First-principles data

compound & system & functional & remark & result \\
\hline
low-density amorphous structure of InGaZnO$_{4}$ at 5.53 grams per cubic centimetre & In atom (bonded to 5 O; 3.83 Å from the defect) at an O vacancy holding two H (charge 0; as two H on metals; the missing O was bonded to 1 Ga and 2 Zn; nearest metals Zn at 1.7 Å, Ga at 2.2 Å, Zn at 2.6 Å, Zn at 3.3 Å and Ga at 3.7 Å) & r2SCAN meta-GGA & not checked against measurements; a learned potential made the glass; includes a lasting rearrangement of the glass; with the core hole its sign may differ & initial-state In 1s binding-energy shift (relative to its element's mean in the defect-free film) -0.11 eV; initial-state In 1s binding-energy shift (relative to the same atom without the defect) 0.03 eV \\
α-cristobalite SiO2(101) with 4.9 single silanols per nm² & C atom (in C4H10AlO4; bonded to 2 O and 2 C) of the adsorbed product of the step O-AlMe(OiPr)* + O3 → O-AlMe(OCMe2-OOOH)* (earlier: AlMe2(OiPr) monomer binds at O-H and loses Me as CH4), coverage 0.61 per nm² & PBEsol ΔSCF on r2SCAN+rVV10 geometries & its lab check passed, but had no case like this; the product may have lower forms & core-level C 1s binding energy (from the vacuum level of the adsorbate-free surface, calibrated to one measured line) 293.27 eV \\